First-principles data

trigonal ordered Cd₀.₂₅Mg₀.₇₅S₀.₆₂₅Te₀.₃₇₅ in #156, +1% biaxial strain in the (0001) plane | HSE06 | cell parameter a: 4.280 Å | lattice constant c: 27.60 Å | density: 3.465 g/cm^3 | ⟨d_NN⟩: 2.555 Å | shortest Mg–X distance (X in the first shell): 2.431 Å | longest Mg bond length in the first coordination shell: 2.799 Å
WSe2 in P-6m2, at 8 GPa | HSE06 | calculated smallest valence-to-conduction band gap at the same k-point: 2.325 eV; vs experiment: WSe2 (2H, P63/mmc) at ambient pressure: smallest direct gap = 1.71 eV (77 K, A exciton transition energy, exciton binding not added)
monoclinic AuBi₂F₈ in #12 | PBEsol | formation enthalpy: -1.92 eV/atom
L12 Ni₃Sn in #221, -2.4% uniaxial strain along [001] | PBEsol (remark: doubtful: the average over energy may be far from the value at the Fermi level itself, and can even change the other way) | density of electronic states g(E) within roughly 0.2 eV on either side of the Fermi level: 0.667 states/eV per atom
trigonal Sr₂ZnO₃ in #164 | HSE06 (remark: doubtful) | hole conductivity effective mass (directional harmonic mean): 1.109 m_0
CuBiO2 in Pma2 | PBE0 | calculated smallest valence-to-conduction band gap at the same k-point: 2.846 eV
cubic Cs₂KAgF₆ in #225 | SevenNet-0 (machine-learned potential) | formation enthalpy: -2.12 eV/atom
cubic NbMnRuGa in #216, -1.5% biaxial strain in the (001) plane | LDA | net spin moment: 0.19 μB/atom
TiTa4Co5 in P4/mmm | PET-OMat-S (machine-learned potential) | lowest zone-centre optic mode frequency (negative when imaginary): 44.60 1/cm
trigonal Hf₂ZrS₄Te₂ in #164 | PBEsol+SOC | calculated E_g: 0.00 eV
orthorhombic Al₄CO₄ in #36, +0.5% uniaxial strain along [100] | PBEsol | median optical transition energy: 8.764 eV | elastic strain energy: 0.194 meV atom⁻¹ | uniaxial stress (tension positive): 1.054 GPa
tetragonal Na₅CoSeO₂ in #123 | MACE-MPA-0 (machine-learned potential) | polycrystalline shear modulus in the Voigt-Reuss-Hill approximation: 18.80 GPa | Hill Young's modulus E_H: 47.55 GPa | C11: 65.20 GPa | C12: 7.86 GPa | C13: 20.61 GPa | C33: 79.78 GPa